[hybrid DFT (HSE06)] ordered Sn₀.₇₅Ge₀.₂₅S₁.₂₅Se₀.₇₅, nanosheet (remark: doubtful: it includes the strain energy of another functional's geometry): energy of mixing from Sn4S5Se3 and Ge4S5Se3 as such sheets = 9.850 meV/atom